First-principles data

osmium (Os) in P63/mmc, hexagonal, under uniaxial tension along [2-1-10], all other stress components relaxed by r²SCAN → small-strain Young's modulus 687 GPa